Calculated properties

With PBEsol ΔSCF on r²SCAN+rVV10 geometries, we obtain for a surface Si atom (bonded to 3 Si, and to Hf of the adsorbate; 0.1 Å below the adsorbate-free surface's top heavy atom; one of 2 alike) beside intact adsorbed Hf(NEtMe)4 on bare Si(100) in the p(2×2) buckled-dimer reconstruction (at a coverage of 0.42/nm²) (remark: its lab check passed, but had no case like this) a binding energy Eb of the silicon 2p3/2 level with respect to the vacuum level of the surface without adsorbates (calibrated to one measured line) of 103.65 eV and a Si 2p3/2 relative binding energy (substrate line set to zero) of -0.69 eV. With r²SCAN ΔSCF on r²SCAN+rVV10 geometries, we obtain for a Si atom (bonded to 4 F, and to O of the surface) of intact adsorbed SiF4 on fluorinated monoclinic HfO2(001), with 7.6 bridging F per nm² (coverage 0.95 per nm²) (remark: its lab check passed, but had no case like this; one of several forms of this termination; the surface is metastable, as it has a lower form; at best metastable, as a reacted form is lower) a binding energy Eb of the silicon 2p3/2 level with respect to the vacuum level of the surface without adsorbates (calibrated to one measured line) of 109.80 eV.